First-principles data

r2SCAN+rVV10 predicts that one Xe atom in hydrogenated amorphous silicon nitride (SiN:H) with 20% H (modelled as Si44N62H26) (at one cell's lowest site, centred 2.17 Å from the nearest atom of the undisturbed glass, closest contact Xe to H 2.53 Å, at rest) (remark: the glass is a bond-switching model) has a Bader atomic charge Q(Xe) of 0.04 e, a max. glass-atom displacement of 0.47 angstrom and an energy cost of deforming the glass of 0.41 eV.